Computed values

Within vdW-DF2, a neutral molybdenum vacancy defect (site 3 of 3) in NbMo3Se8 [Pmm2] (24-atom supercell, elemental reference states) (remark: doubtful: it includes the strain energy of another functional's geometry) is found to have a formation energy of 3.65 eV.